DFT results

Crystal, Space group, Case, Theory, Remark, Result
gas-phase ion-pair formation e⁻ + W(CO)5(CNMe) → W(CO)4(CNMe)⁻ + CO⁺ + e⁻, -, CNMe: methyl isocyanide, PBE0-D3(BJ)//ωB97X-D3(BJ), not checked against measurements, thermodynamic threshold energy at 0 K 14.25 eV
reduced-density amorphous InGaZnO4 (ρ = 4.75 g cm⁻³), -, "Ga atom (bonded to 4 O; 3.44 Å from the defect) at interstitial H (charge +1; as a hydroxyl; nearest metals Zn at 2.4 Å, Zn at 2.4 Å, Ga at 2.7 Å, In at 2.9 Å and Zn at 3.4 Å)", HSE06 on r²SCAN geometries, "such values missed their lab check; a learned potential made the glass; the sign means little, as η is near 1", nuclear quadrupole coupling constant C_Q of ⁷¹Ga -10.9 MHz
"Si(100)-(2×1), with one Cl on each dimer atom", -, "etch step (*Si)2(*SiCl)GeCl + HCl(g) → (*Si)2GeCl2 + *SiHCl (HCl breaking the Ge-Si dimer bond; Ge in place of the reacting Si atom), 1.18 nm² cell", RPBE//r²SCAN+rVV10, r2SCAN+rVV10 missed its lab check on barriers; a lower path may exist, "intrinsic barrier from the adsorbed state 2.42 eV; relative energy of the transition state, with the separated reactants as zero 2.45 eV; reverse activation energy 1.26 eV"
quartz (SiO2), No. 154, "point defect Cu(i), charge 0, spin 1/2, about C2 symmetry, nucleus: Si with 4 O at 1.64 to 1.71 Å and 1 Cu at 2.33 Å, 2.33 Å from the atom with the most spin", DD-PBE0 on HSE06 geometries, this charge is never the stable one; the isotropic part lacks core polarization, ²⁹Si isotropic hf coupling (Axx + Ayy + Azz)/3 -278 MHz; axial spin-dipolar term b of the ²⁹Si A-tensor (A∥ = a_iso + 2b) -20.7 MHz
"layered hexagonal phase of AlN with a gadolinium cation fraction of 33.3%, constrained to stay flat", -, "zero external stress, random alloy modelled by one Al32Gd16N48 SQS", DFT (r2SCAN), not checked against measurements, a-axis length 3.530 angstrom; unit-cell dimension along the c axis 4.696 angstrom
"initially bare AlN(10-10), after adsorbing 6.5 Cl per nm²", -, "reaction Cl(g) → Cl(surface), 0.93 nm² cell", RPBE//r²SCAN+rVV10, "not checked against measurements; a rebuilt layer, which a real surface needn't reach", mean energy change of the reaction on going from zero to this coverage -3.18 eV
beta-Si3N4, -, "point defect Zr(i), in the lowest-energy configuration along its migration path", DFT (r2SCAN), not checked against measurements, "relaxation volume in charge state +2 with the Fermi level at the valence band maximum 5.4 Å3; relaxation volume (charge state +2, electron reservoir at the CBM) 10.0 Å3"
gas-phase reaction Zr(OH)2 → Zr(OH) + OH, -, -, ωB97M(2)//PBE0-D3(BJ), not checked against measurements; a ground state's spin is unsure, bond strength as the dissociation enthalpy at T = 298 K 533.4 kJ/mol
amorphous Al2O3 on bixbyite In2O3(001), -, added F atom (bonded to 2 In at 2.10 to 2.38 Å with an angle of 100°; 0.3 Å into the bixbyite In2O3 from the interface) at an O vacancy with added 2 F (charge 0; 0.8 Å into the amorphous Al2O3 from the interface) in a stack, PBEsol ΔSCF on HSE06 geometries, atoms' shifts narrowly missed their lab check; one small model of the interface; includes a wider rearrangement of the stack, "core-level F 1s binding energy (from the valence band maximum of bixbyite In2O3, calibrated to one measured line) 682.27 eV"
TiN(100) (clean surface), -, "reaction Ru(dmbd)(CO)3 → Ru(dmbd)(CO)2* + CO* (Ru(dmbd)(CO)3 = tricarbonyl(2,3-dimethylbutadiene)ruthenium) at a full inhibitor layer of butanethiol (bound by BuSH → C4H9S* + ½ H2; 5.6 per nm²), A = 1.78 nm² per cell", rev-vdW-DF2//r²SCAN+rVV10, "not checked against measurements; from a constrained structure, not a true saddle; the inhibitors move aside, over an unknown barrier; the reference layer relaxed to a lower form", "transition-state level, with the zero of energy at the separated reactants 6.07 eV; increase in TS energy caused by the inhibitor, relative to the uninhibited surface, each at its best site 6.63 eV"
diamond-cubic Ge, Fd-3m, "Sb on Ge's site next to a vacancy of Ge, net spin 1 μB at charge -2 and 0 μB at charge -3", HISS, such values missed their lab check, PL band width W(0 K) for electron capture by the -2 state 0.09 eV; PL band width W(0 K) for hole capture by the -3 state 0.05 eV
Ga2O3 in the amorphous state, -, "O atom (neighbours Ga at 1.87 Å (which has 4 O), Ga at 1.89 Å (5 O), Ga at 1.89 Å (4 O); 3.48 Å from the defect) at an O vacancy holding two H (charge 0; as two H on metals; the missing O was bonded to 3 Ga; nearest metals Ga at 1.6 Å, Ga at 1.8 Å, Ga at 2.7 Å, Ga at 2.8 Å and Ga at 3.4 Å)", DFT (r2SCAN), such values missed their lab check; a learned potential made the glass, ¹⁷O quadrupolar coupling constant C_Q 6.49 MHz; asymmetry parameter of the nuclear quadrupole interaction 0.31
0.5 ML O(3-fold hollow)/Mo(110)-(2×1), -, "C atom (bonded to 3 H and C) of intact adsorbed EtOH, adsorbate coverage of 0.89 per nm²", RPBE ΔSCF on r²SCAN+rVV10 geometries, the hole is probably overscreened in this small cell, "C 1s BE (vs. EF, one-point calibration to experiment) 285.88 eV"
SiHF2(ads) → SiF2(ads) + H(ads) on Si-terminated CoSi2(111), -, -, r²SCAN+rVV10//rev-vdW-DF2, the same calculation in rev-vdW-DF2 missed its lab check, energy barrier for the surface reaction from the adsorbed initial state 0.20 eV
"ZrO2:Y (Pca2₁, 6.25% cation-site substitution, 1.56% of O sites vacant for charge balance)", -, "(001) film with εxx = εyy = -1% in the film plane, one Zr30Y2O63 SQS supercell, all polar units switched together via the tetragonal phase", HSE06 on r²SCAN+rVV10 geometries, -, calculated Eg (at the transition state) 5.18 eV
ordered Ge0.25Si0.75, No. 115, "point defect Sn(Si), ordered alloy, Wyckoff 2g, site coordination 2 Si + 2 Ge, d_avg = 2.38 Å", DD-RSH-CAM, this method missed its lab check, stable dopant charge state q (the only one) 0.00 e
"W (110), bare", -, "tricarbonyl(trimethylenemethane)ruthenium adsorbed on a full inhibitor layer of butanethiol (bound by BuSH → C4H9* + S* + ½ H2; 2.7 per nm²), 10 Pa gas pressure, 1.48 nm² cell", transition-state theory on rev-vdW-DF2//r²SCAN+rVV10, not checked against measurements; with estimated vibrations, "common logarithm of the fraction of sites occupied by the intact molecule at equilibrium at 250 °C, disregarding reactions -9.6"
Al/Ir-terminated IrAl(110) with F in a subsurface interstitial position, -, "2.0 F nm⁻², minimum-energy subsurface site no deeper than 2.15 Å", r²SCAN+rVV10 on rescaled rev-vdW-DF2 geometries, "the same calculation in rev-vdW-DF2 missed its lab check on pure metals; a whole plane shifted sideways, so it may depend on the slab's size", ΔE_abs(F) vs. HF(g) − ½ H2(g) (< 0 exothermic) 4.09 eV
the aqueous equilibrium [Cu(H2O)4]⁺ + C2O4²⁻ ⇌ [Cu(C2O4)(H2O)]⁻ + 3 H2O, -, "ligand, in any protonation state: oxalate", LC-ωPBE-D3(BJ)/SMD//B3LYP-D4 with no outer waters, the same calculation in ωB97M-V/SMD missed its lab check; the method's mean absolute error on like measurements is 8.8 log units, log10 of the stability constant at 25 °C 11.7
gas-phase dissociation ZnEt(vinyl) → ZnEt + C2H3, -, -, r²SCAN-D4//ωB97X-D3(BJ), not checked against measurements, "bond strength (BDE, 0 K) 3.16 eV"
amorphous In-Zn-O with In:Zn = 1:2, -, "In atom (bonded to 5 O; 3.06 Å from the defect) at interstitial H (charge -1; as H on metal; nearest metals In at 1.9 Å, In at 1.9 Å, In at 3.1 Å, Zn at 3.1 Å and Zn at 3.2 Å)", LAK on r²SCAN geometries, "such values missed their lab check, which had only other elements; a learned potential made the glass; usually not the lowest form at this charge", C_Q (e²qQ/h) of ¹¹⁵In -289 MHz
Si–H bond scission in SiH* to give Si* and H* on Co/Si-terminated CoSi(100), -, -, harmonic transition-state theory on r²SCAN+rVV10//rev-vdW-DF2, the same calculation in rev-vdW-DF2 missed its lab check on barriers; the slab's lower magnetic state isn't used, "log10 of the rate constant of the forward reaction in s⁻¹ at 200 °C 13.0; log10 of the rate constant of the forward reaction in s⁻¹ at 300 °C 13.1; log10 of the rate constant of the forward reaction in s⁻¹ at 400 °C 13.1; lg(k_rev/s⁻¹) at 300 °C, site-normalised, unit coverages 13.0"
near-interface Si dangling bond with three O back-bonds at SiO2/Si(001), -, "3.1 Å into the amorphous SiO2 from interface 1, total charge 0, reaction: Si• + H2 → Si-H + H", HSE06 + transition-state theory with a kT/h prefactor, one path at one site in one model; this method missed its lab check, log10 of the forward rate constant (s⁻¹) from the ZPE-corrected barrier at 125 °C 8.4; log10 of the forward rate constant (s⁻¹) from the ZPE-corrected barrier at 400 °C 10.5
gaseous Sn(tBu)(NMe2)2⁻, -, "singlet, anion of: (tert-butyl)bis(dimethylamido)tin", ωB97X-D3(BJ), -, energy of zero-point vibrations 7.674 eV